Calculations on the (10-10) facet of Li<sub>3</sub>N (lithium nitride) in P6<sub>3</sub>/m with r2SCAN meta-GGA yield a surface energy of 0.6 J/m².

With r2SCAN meta-GGA, we obtain for ordered In<sub>0.25</sub>Al<sub>0.75</sub>P (010) in Pmn2<sub>1</sub> a surface energy of 0.8 J/m².

With r2SCAN meta-GGA, we obtain for Ta<sub>36</sub>TlSi<sub>17</sub>C<sub>18</sub> (10-11) in P-6m2 a surface energy of 2.3 J/m².

With r2SCAN meta-GGA, we obtain for Sc<sub>5</sub>MgCu<sub>4</sub> (101) in P4/m a surface energy of 1.5 J/m².

With r2SCAN+rVV10, we obtain for NiPd<sub>7</sub>In<sub>2</sub>Al<sub>2</sub> (100) in Pm (non-spin-polarized) a surface energy of 1.8 J/m².

Calculations on La<sub>2</sub>Pt<sub>2</sub>In (211) in P4/mbm with r2SCAN+rVV10 yield a surface energy of 1.2 J/m².

With r2SCAN meta-GGA, we obtain for the (211) surface of MgTe in F-43m a surface energy of 0.5 J/m².

Calculations on CaLu<sub>2</sub>Rh<sub>2</sub>GeSi<sub>2</sub> (010) in Cmc2<sub>1</sub> with r2SCAN meta-GGA yield a surface energy of 1.1 J/m².

With r2SCAN meta-GGA, we obtain for ZrW<sub>2</sub>O<sub>6</sub> (010) in P2<sub>1</sub>/c a surface energy of 1.7 J/m².

Calculations on the (01-12) surface of K4HgCdTe2 in R-3m with r2SCAN+rVV10 yield a surface energy of 0.3 J/m².

Calculations on the (40-1) surface of CdP2O6N2H6 in P21 with r2SCAN+D4 yield a surface energy of 0.7 J/m².

Calculations on the (100) surface of ZnIn2GeN4 in I-42m with r2SCAN meta-GGA yield a surface energy of 2.0 J/m².

Calculations on HgNbO<sub>3</sub> (211) in Pm-3m with r2SCAN meta-GGA (remark: perhaps lowered by a distortion) yield a surface energy of 0.3 J/m².

Calculations on Al<sub>8</sub>P<sub>6</sub>Te<sub>3</sub> (21-30) in P3m1 with r2SCAN meta-GGA yield a surface energy of 0.7 J/m².

Calculations on HgCd<sub>3</sub>Te<sub>2</sub>Se<sub>2</sub> (010) in Pmn2<sub>1</sub> with r2SCAN+rVV10 yield a surface energy of 0.3 J/m².

Calculations on Zr<sub>15</sub>WN<sub>16</sub> (10-11) in P-3m1 with r2SCAN meta-GGA yield a surface energy of 2.0 J/m².

Calculations on Pt<sub>3</sub>AgSn<sub>4</sub> (21-30) in P6<sub>3</sub>/mmc with r2SCAN+rVV10 yield a surface energy of 1.3 J/m².

With r2SCAN meta-GGA, we obtain for Zr<sub>2</sub>Sn (102) in Pnma a surface energy of 1.6 J/m².

Calculations on LaPrNi<sub>8</sub>Ru<sub>2</sub> (210) in Pmmm with r2SCAN meta-GGA yield a surface energy of 1.9 J/m².

With r2SCAN meta-GGA, we obtain for Zr<sub>30</sub>In<sub>5</sub>Bi<sub>18</sub>O (10-10) in P-31m a surface energy of 1.0 J/m².

With r2SCAN+rVV10, we obtain for RbAgZrSeS<sub>2</sub> (130) in Cmcm a surface energy of 0.4 J/m².

With r2SCAN meta-GGA, we obtain for Dy<sub>3</sub>Ni<sub>3</sub>Cu (021) in Cmcm (non-spin-polarized) a surface energy of 1.2 J/m².

With r2SCAN meta-GGA, we obtain for the (11-21) surface of Ba4Ca8H21F3 in P-62m (remark: perhaps lowered by a distortion) a surface energy of 0.5 J/m².

With r2SCAN meta-GGA, we obtain for FeB-type titanium monosilicide (211) in Pnma a surface energy of 1.9 J/m².

With r2SCAN+rVV10, we obtain for Ba<sub>4</sub>Pt<sub>2</sub>Se (0001) in R-3m a surface energy of 0.3 J/m².

With r2SCAN meta-GGA, we obtain for K<sub>3</sub>Ca<sub>12</sub>Bi<sub>4</sub>Se<sub>3</sub>I<sub>3</sub>Br<sub>6</sub> (310) in Pm-3n (remark: perhaps lowered by a distortion) a surface energy of 0.4 J/m².

Calculations on K<sub>2</sub>MgH<sub>4</sub> (210) in Pnma with r2SCAN meta-GGA yield a surface energy of 0.2 J/m².

With r2SCAN+U+rVV10, we obtain for the (110) facet of Cu<sub>2</sub>SO<sub>4</sub> (copper(I) sulfate) in I4<sub>1</sub>/a a surface energy of 0.3 J/m².

With r2SCAN meta-GGA, we obtain for the (10-11) surface of Zr15WO9N16 in R3 a surface energy of 1.5 J/m².

With r2SCAN meta-GGA, we obtain for Th3P4-type zirconium(IV) nitride (321) a surface energy of 2.0 J/m².

Calculations on YbGa<sub>7</sub>Al<sub>7</sub>SiAs<sub>16</sub> (221) in C2 with r2SCAN meta-GGA yield a surface energy of 0.7 J/m².

Calculations on orthorhombic dichromium boride (115) with r2SCAN meta-GGA yield a surface energy of 3.4 J/m².